Simulation summary

When a neutral vacancy on the Al sublattice (V_{Al}) in ordered Sc0.25Ga0.5Al0.25N (Amm2, no. 38) (32-atom cell) is calculated with r2SCAN, the average outward displacement of the defect's nearest neighbors is 0.332 Å and the maximum atomic displacement in the host lattice is 0.363 Å.

When Sr2CuO2ClBr (100) (I4mm, no. 107) (7.9 Å film) is calculated with r2SCAN, the DOS within ~0.2 eV of EF is 0.308 states/eV per atom.

When a neutral Cu antisite on the In site (Cu_{In}) (12-fold site) in YCuIn5 (P4/mmm, no. 123) (28-atom cell, from the pure elements) is calculated with HSE06 (remark: doubtful: it includes the strain energy of another functional's geometry), the formation enthalpy is 0.3 eV.

We ran HSE06 on C on the N site (C_{N}) (next to 4 Al) in Ga2Al3N4P (I-4m2, no. 119) (1 in 20) and found that its calculated widest DOS gap near the Fermi level EF is 0.477 eV and its calculated E_gap (HOMO-LUMO) is 0.000 eV.

When MgSc5Se6 (C2/m, no. 12) is calculated with PET-OMat-S (machine-learned potential), the K0 is 77 GPa.

When La4Pd3PtGe4N4 (I-42m, no. 121) is calculated with PBEsol, the calculated band gap Eg is 0.0 eV.

We ran r2SCAN+rVV10 on Fe on the Ru site (Fe_{Ru}) in Ta2RuPt (I4/mmm, no. 139) (1 in 8) and found that its energy of substitution is 1.3 eV.

When Sc4RhCu2Ga (10-10) (R-3m, no. 166) (6.6 Å film) is calculated with r2SCAN, the DOS within ~0.2 eV of EF is 0.633 states/eV per atom.

We ran EAM (force field) on Ag3Cu (P4/nmm) and found that its cell volume per atom is 16 Å³/atom.

We ran SCAN+rVV10 on P on the S site (P_{S}) (next to 1 Mo and 2 Ti) in TiMo2S3Se3 (Cm, no. 8) (1 in 9) (remark: doubtful: a missing or small moment may come from starting with too little spin, or none) and found that its calculated E_gap (HOMO-LUMO) is 0.000 eV.

We ran PET-MAD-S 1.6 (machine-learned potential) on Ga2Mg3Bi3 (Fmmm, no. 69) and found that its K0 is 42 GPa.

We ran HSE06 on the (010) surface of BaCaO2 (Pnma) (9.2 Å film) and found that its calculated band gap Eg is 2.1 eV.

We ran r2SCAN on Ba on the La site (Ba_{La}) in La2Pd4ZnAl3 (C222, no. 21) (1 in 8) and found that its energy of substitution is 1.1 eV.

When Zr on the Sc site (Zr_{Sc}) (next to 1 Co and 7 Ir) in Sc3Ir2Co (P-3m1, no. 164) (16.7% Zr) is calculated with r2SCAN, the DOS within ~0.4 eV of EF is 0.289 states/eV per atom, the cell spin magnetic moment is 1.587 μB and the largest local spin magnetic moment μ_spin is 1.392 μB.

When Ir on the Ti site (Ir_{Ti}) in cubic strontium titanate (Pm-3m, no. 221) (1 in 8) is calculated with PBEsol+SOC (remark: doubtful), the cell spin magnetic moment is 0.227 μB, the largest local spin magnetic moment μ_spin is 0.132 μB and the maximum magnitude of the site-projected orbital moment is 0.215 μB.

When K substituting for Ba in Ba2CuN2 (I4/mmm) (1 in 10) is calculated with MACE-MPA-0 (machine-learned potential), the energy of substitution is 2.2 eV.

We ran BEEF-vdW on the (010) surface of Sc4NS (C2/m) (10.0 Å film) and found that its DOS within ~0.2 eV of EF is 1.043 states/eV per atom.

When W on the Ti site (W_{Ti}) (site 1 of 3) in TaTi5C4Si2 (P-3m1, no. 164) (1 in 20) is calculated with r2SCAN, the energy of substitution is 1.4 eV.

When N on the O site (N_{O}) (next to 6 Cd) in ordered Cd0.8Hg0.2O (C2/m, no. 12) (1 in 15) is calculated with r2SCAN+D3(BJ)-ATM, the DOS within ~0.4 eV of EF is 0.296 states/eV per atom.

When Mg3Ga2Si3N8 (P-4, no. 81) is calculated with HSE06, the calculated widest DOS gap near the Fermi level EF is 4.211 eV and the calculated E_gap (HOMO-LUMO) is 4.211 eV.

We ran SevenNet-0 (machine-learned potential) on Pb4SnS2Se3 (R-3m) and found that its enthalpy of formation is -0.5 eV per atom.

When CaCuZnAl (11-20) (R3m, no. 160) (4.2 Å film) is calculated with HSE06, the calculated band gap Eg is 0.0 eV.

When Sb on the Nb site (Sb_{Nb}) in A15 niobium-germanium (1 in 24) is calculated with LDA (remark: doubtful: it includes the strain energy of another functional's geometry), the energy of substitution is 0.3 eV.

We ran HSE06+D3(BJ) on a free-standing 2D crystal of RhTeBr (P3m1, no. 156) (2 layers) (remark: doubtful) and found that its ionisation energy is 5.3 eV.

We ran HSE06 on SrYCuSe3 (001) (P2_1/m, no. 11) (8.7 Å film) and found that its E_vac − E_CBM is 3.0 eV.

When Al substituting for As (next to 3 Pd and 6 Zr) in ZrPdAs (P31m) (1 in 9) is calculated with BLYP (remark: doubtful: the average over energy may be far from the value at the Fermi level itself, and can even change the other way), the DOS within ~0.4 eV of EF is 0.588 states/eV per atom.

We ran r2SCAN on a neutral vacancy on the Al sublattice (V_{Al}) (site 1 of 8) in TiW2MoAl12 (Pmm2, no. 25) (32-atom cell, from the pure elements) and found that its formation enthalpy is 0.3 eV.

When a neutral C interstitial in Ca2Cu4ZnGe3 (P-4m2) (30-atom cell, from the pure elements) is calculated with r2SCAN+rVV10, the formation enthalpy is 3.0 eV.

When Lu on the Y site (Lu_{Y}) in 3R delafossite YCuO2 (1 in 7) is calculated with DD-r2SCANH, the calculated widest DOS gap near the Fermi level EF is 4.488 eV and the calculated E_gap (HOMO-LUMO) is 4.488 eV. In the lab, undoped YCuO2 (phase not stated) shows an optical gap of 3.5 eV.

When the (100) surface of TaVSi (P4/nmm) (12.3 Å film) is calculated with PBEsol, the work function is 4.5 eV.

When beryllium diphosphide (001) (P2_1/c, no. 14) (6.9 Å film) is calculated with PET-OMAD-S (machine-learned potential), the surface energy σ is 1.1 J/m².

We ran LDA on a free-standing 2D crystal of titanium dibromide and found that its E_vac − E_CBM is 4.3 eV.